Simulation summary

r2SCAN+rVV10 predicts that BaMgSiSe4 in Ama2, orthorhombic has an atomic volume of 28.8 Å³/atom.
r2SCAN+rVV10 predicts that rubidium lead trichloride (RbPbCl3) in Cmcm, orthorhombic has a density of 4.46 g/cm3 and a crystal binding energy relative to isolated atoms of 3.33 eV/atom.
r2SCAN predicts that Y6Se9S2 in Pm, monoclinic has a magnetic moment of 0.00 Bohr magnetons per atom.
HSE06 gives Ir2AsPS2 in P21 a calculated minimum direct band gap of 3.12 eV.